DFT results

InLiSiO₄ olivine by HSE06 -> theoretical Eg 5.15 eV
Be₃Rh (space group Pmmn) by PBEsol -> atomic volume 9.2 Å³ per atom
Na2Ca3AuSb3 (space group Amm2) by HSE06 -> atomic volume 27.3 Å³ per atom
SrIr2Ge2 (space group I4/mmm) by PBEsol -> atomic volume 18.6 Å³ per atom